First-principles data

r2SCAN meta-GGA gives Co3V3S8 in R-3m an E_f of -0.9 eV per atom.

HSEsol predicts that K2Li3InTe4 in P-3m1, #164 has an E_f of -1.1 eV per atom.

HSEsol predicts that Ag2GeS3 in Cmc21, #36 has an E_f of -0.3 eV per atom. As measured, Ag2GeS3 (Cmc21) has a formation enthalpy of -198 kJ/mol (298 K, EMF).

r2SCAN+U+rVV10 predicts that Fe(OH)3 in R3c has an E_f of -1.3 eV per atom. Experimentally, Fe(OH)3 (phase not stated) has a formation enthalpy of -197 kcal/mol (298 K, precipitated).

r2SCAN meta-GGA gives CsNaCdO2 in P21/c, #14 an E_f of -1.3 eV per atom.

r2SCAN meta-GGA predicts that Zr2AlGe2 in P4/mbm, #127 has an E_f of -0.6 eV per atom.

r2SCAN meta-GGA predicts that Y2PtGe6 in Cm, #8 has an E_f of -0.6 eV per atom.

r2SCAN meta-GGA gives 2H delafossite copper(I) aluminate an E_f of -2.3 eV per atom.

DFT (PBE) predicts that NaFe(SeO4)2 in C2/m, #12 has an E_f of -0.9 eV per atom.

r2SCAN meta-GGA predicts that Li5AlS4 in Pmmn, #59 has an E_f of -1.5 eV per atom.

r2SCAN meta-GGA predicts that RbAlSi3O8 in Cc, #9 has an E_f of -3.0 eV per atom.

r2SCAN meta-GGA gives Hf9Re4Al in P63/mmc an E_f of -0.3 eV per atom.

r2SCAN+rVV10 gives Ba3In2P4 in C2/c an E_f of -1.0 eV per atom.

r2SCAN meta-GGA predicts that PtIn4Te2 in I4/mcm, #140 has an E_f of -0.3 eV per atom.

r2SCAN+rVV10 predicts that Cs2SrSnTe4 in I-42m, #121 has an E_f of -1.1 eV per atom.

r2SCAN meta-GGA gives Cr3Ge in Pm-3n (no spin) an E_f of 0.1 eV per atom.